Computed values

Calculations on NbCrBa2O6 (space group #166) with r2SCAN (remark: the crystal is unstable) yield an energy required to liberate one O2 molecule of 8.64 eV per molecule.
With r2SCAN, we obtain for RhBaO3 (space group #194) (remark: the crystal is unstable) an energy required to liberate one O2 molecule of 2.24 eV per molecule.
Calculations on RhSrO3 (space group #74) with r2SCAN (remark: the crystal is unstable) yield an energy required to liberate one O2 molecule of 0.72 eV per molecule.
Calculations on Ba2Tl2O5 (space group #46) with r2SCAN yield an energy required to liberate one O2 molecule of 2.79 eV per molecule and a relative mass loss Δm/m_0 for the first O2 release step of 4.2 %.
With PBE, we obtain for K5IO6 (space group #8) (species: O2, start: crystal) an energy required to liberate one O2 molecule of 2.63 eV per molecule and a relative mass loss Δm/m_0 for the first O2 release step of 15.3 %.
Calculations on KBaAg2O4 (space group P4/mmm) with r2SCAN (remark: the crystal is unstable) yield an energy required to liberate one O2 molecule of -0.28 eV per molecule.
With r²SCAN+U, we obtain for K3CoO2(O2) (space group Pmmm) (species: O2, start: crystal) (remark: the crystal is unstable) an energy required to liberate one O2 molecule of -6.21 eV per molecule.
With r2SCAN, we obtain for Rb2Ba2O6 (space group #199) (remark: the crystal is unstable) an energy required to liberate one O2 molecule of 0.80 eV per molecule.
Calculations on double perovskite ScBa2SbO6 with r2SCAN yield an energy required to liberate one O2 molecule of 6.56 eV per molecule and a relative mass loss Δm/m_0 for the first O2 release step of 8.9 %.
Calculations on AgCsO2 (space group #63) with r2SCAN yield an energy required to liberate one O2 molecule of 0.92 eV per molecule and a relative mass loss Δm/m_0 for the first O2 release step of 5.9 %.
Calculations on LiClO4 (space group #63) (species: O2, start: crystal) with r2SCAN (remark: the crystal is unstable) yield an energy required to liberate one O2 molecule of -0.14 eV per molecule.
Calculations on PbRa2O4 (space group #62) with r2SCAN (remark: the crystal is unstable) yield an energy required to liberate one O2 molecule of 2.29 eV per molecule.